AM05 gives BaLa2Se3 (10-10) (space group P-3m1, No. 164) (t_film = 7.5 Å) a density of states within about 0.2 eV of the Fermi level of 1.062 states/eV per atom. DFT (r2SCAN) gives SrPd2InSn (space group P4/nmm, No. 129) a density of states within about 0.2 eV of the Fermi level of 0.530 states/eV per atom, an elastic constant C11 of 106.5 GPa, an elastic constant C12 of 45.71 GPa, an elastic constant C13 of 75.99 GPa, an elastic constant C33 of 95.83 GPa and an elastic constant C44 of -22.10 GPa. DFT (PBEsol) gives a (101) thin film of Mg2Pt4Pd2B (approximately 9 Å thick, {111} in cubic notation, with silver replacing the outermost magnesium) (remark: doubtful) a density of states within about 0.2 eV of the Fermi level of 0.643 states/eV per atom. DFT (PBEsol) gives SmH2 (space group Fm-3m, No. 225) a density of states within about 0.2 eV of the Fermi level of 2.623 states/eV per atom, a mean Fermi velocity of 0.433 10⁵ m/s, a spin polarisation near the Fermi level of 95.95 % and a largest spin moment on one atom of 5.346 μB. HSE03 gives ZrNb2Mo (110) (space group P4/mmm, No. 123) (t_film = 9.1 Å) a density of states within about 0.2 eV of the Fermi level of 0.766 states/eV per atom. DFT (r2SCAN) gives a (100) film of CrRh3 (about 8 Å thick, with V for the outermost Cr) (remark: doubtful) a density of states within about 0.2 eV of the Fermi level of 1.183 states/eV per atom, a spin polarisation near the Fermi level of 11.06 % and a largest spin moment on one atom of 2.880 μB. DFT-LDA predicts that Fe3Ni2 (100) (space group Pmna, No. 53) (t_film = 8.0 Å) has a density of states within about 0.2 eV of the Fermi level of 1.233 states/eV per atom, a spin polarisation near the Fermi level of -38.55 % and a largest spin moment on one atom of 2.593 μB. BEEF-vdW gives a (001) thin film of TiTa2Ge6 (approximately 14 Å in thickness, {0001}-oriented in the parent hexagonal frame, molybdenum in place of the outermost tantalum) a density of states within about 0.2 eV of the Fermi level of 0.669 states/eV per atom. optPBE-vdW predicts that a (100) thin film of MoFePtNi (~7 Å thick, outermost Fe replaced by Ru) (remark: doubtful) has a density of states within about 0.2 eV of the Fermi level of 1.145 states/eV per atom, a spin polarisation near the Fermi level of -9.78 % and a largest spin moment on one atom of 1.988 μB. vdW-DF-cx predicts that VW2 (space group I4/mmm) has a density of states within about 0.2 eV of the Fermi level of 0.450 states/eV per atom and a mean Fermi velocity of 6.896 10⁵ m/s. DFT (r2SCAN) predicts that YbIr (110) (space group Pm-3m, No. 221) (t_film = 13.9 Å) (remark: doubtful) has a density of states within about 0.2 eV of the Fermi level of 3.733 states/eV per atom. DFT-LDA predicts that MgSc2Pt2 (100) (space group P4/mbm, No. 127) (t_film = 14.9 Å) (remark: doubtful) has a density of states within about 0.2 eV of the Fermi level of 0.840 states/eV per atom.